DFT results

Q: What does r2SCAN with HSE06 band edges give for a vanadium atom occupying a Sc lattice site in CuScS2 (P3m1)?
A: The (0/−1) thermodynamic transition level above the valence band edge is 0.87 eV and the (0/−1) thermodynamic transition level below the conduction band edge is 1.02 eV.

Task: estimate the r2SCAN+rVV10 result for SrLaPt (Pmmn).
Answer: layer-to-layer distance in the crystal 8.60 Å and nearest atom-pair distance across the interlayer gap 4.24 Å